Simulation summary

At the DFT (PBEsol) level, NaCl-type HfC (+1% strain applied along the [001] axis) shows a lowest optical phonon at the zone centre (negative if imaginary) of 425.6 cm⁻¹.

According to MACE-MPA-0 (machine-learned potential), SrTaNO2 [Pmc21] has a formation energy of -2.53 eV/atom.

At the PW91 level, Co₂Ir [I4/mmm] (5 GPa) shows a volume of 12.0 Å³/atom.

At the DFT (PBE) level, InYAl₂N₄ [P4̄2m] shows a calculated smallest direct gap of 1.762 eV.